Simulation summary

Within r2SCAN+U, LiV4OF11 in P1 is found to have an effective electron mass m*<sub>e</sub> (∥ [110]) of 4.2 m_0, a conduction-band effective mass at 5° from the normal to the (001) plane of 11 m_0 and an electron effective mass along a direction 6° from [1−10] of 36 m_0.

Within r²SCAN, SnLaF<sub>5</sub> in No. 15 is found to have a 5p orbital population per Sn atom (occupied states) of 0.8, an occupied Sn 5p band center relative to the valence band maximum of -3.06 eV, a 2p orbital population per F atom (occupied states) of 5.5 and an occupied F 2p band center relative to the valence band maximum of -3.57 eV.